InGaZnO4 in the amorphous state, O atom (bonded to 1 In, 1 Ga and 2 Zn at 1.82 to 2.43 Å), defect-free, quenched sample 3 / r²SCAN with semicore states (remark: such values missed their lab check; a learned potential made the glass) / ¹⁷O quadrupole coupling constant (C_Q) 3.96 MHz